crystal; space group; functional; magnetization M [μ_B/atom]
Co4PdGa2Al3; P4/mmm; DFT-r2SCAN; 0.00
BiSc(BO3)2; R-3; r2SCANh; 0.00
Cs20IrAs3S16F8; Cm; DFT-r2SCAN; 0.00
NbMo2O6; P42/mnm; r2SCAN+rVV10; 0.00